Calculations on In4SbBi3 (space group Amm2) (uniaxially strained by -1.6% along [010]) with DFT (PBE) yield a density of states within about 0.2 eV of the Fermi energy of 0.272 states/eV per atom. Calculations on Sn5CdS6 (space group Pm) (+1.5% (010) biaxial strain) with r²SCAN+rVV10 yield an atomic volume of 24 Å^3/atom. With r2SCAN meta-GGA, we obtain for YbC6 (space group P63/mmc) (-2.25% (0001) biaxial strain) a density of states within about 0.4 eV of the Fermi energy of 0.309 states/eV per atom, a strain-induced change in total energy of 26.89 meV per atom and a ⟨σ_∥⟩ (tension positive) of -19.25 GPa. With PBE+D3(BJ), we obtain for SnSi4C5 (space group I-4m2) (+5.4% shear strain between [100] and [001]) an electron effective mass of 0.30 m_e.